Q: What does r2SCAN on r2SCAN+rVV10 geometries give for an O atom (in C4O4W; bonded to C; one of 4 alike) of the adsorbed product of the step W(CO)5* → W(CO)4* + CO* (earlier: W(CO)6 dissociates at its bond to CO) on pristine iridium (111) substrate (areal coverage of 0.98 per square nanometer) (remark: the product may have lower forms)?
A: The Bader charge of O (ground state) is -1.14 e, the Bader charge of O (with the core hole, counting its charge) is -0.73 e, the adsorbate's gain of Bader electrons with the core hole (which overstates the charge transfer) is 0.84 and the range of the initial-state O 1s shifts over the like atoms (highest less lowest) is 0.29 eV.